crystal  symmetry  theory  result
Ag3Al4La2Mg  P-4m2, no. 115  DFT-r2SCAN  Ag–Al nearest-neighbor distance 2.55 Å; Mg–Al nearest-neighbor distance 2.75 Å; La–Al nearest-neighbor distance 3.37 Å
C10H12Nd2O14  P-1, no. 2  r2SCAN+rVV10  electron band mass 36.00 m_0